First-principles data

At the rev-vdW-DF2 level, the HCHO/Mo(321) adsorption system shows a zero-point energy change on adsorption of 0.04 eV, a net Bader charge on the adsorbate of -0.99 e, a work function change on adsorption (one adsorbate per 1.11 nm²) of -0.05 eV and a highest harmonic wavenumber of the adsorbate of 2944 cm-1.